DFT results

At the r²SCAN+rVV10 level, the etch step (*O)SiF3 + CF3(g) → *O• + SiF3(CF3)(g) (CF3• breaking the last Si-O back bond, from the Si side; once the site has reacted with 2 HF) on amorphous SiO2 (4.1 F nm⁻²) (Si site, starting bonds (Å): F 1.56, F 1.57, F 1.57, O 1.60, cell 1.45 nm²) (remark: this method missed its lab check on barriers; a lower path may exist; one patch of a glass that a learned potential made; one site of one small amorphous model; semilocal DFT tends to lower or remove radicals' barriers; the surface is metastable, as it has a lower form) shows an E_a from the adsorbed state of 3.10 eV and a transition-state energy vs. reactants at infinite separation of 2.83 eV.